Task: estimate the HSE06-D3(BJ)//r2SCAN+rVV10 result for the reaction O-H* + BCl3 + H2O → O-BCl2* + HCl + H2O (first ligand exchange) on α-cristobalite SiO2(101) with 4.9 single silanols per nm² (1.63 nm² cell) (remark: not checked against measurements).
Answer: E_ads of both molecules co-adsorbed before reaction, negative when bound -1.58 eV, reaction energy after byproduct desorption, relative to the separated reactants -0.68 eV, energy of the separated products relative to the separated reactants for the best site identified -0.71 eV, pre-desorption reaction energy E_rxn (vs. separated reactants) -1.42 eV and E_des of both gaseous products 0.74 eV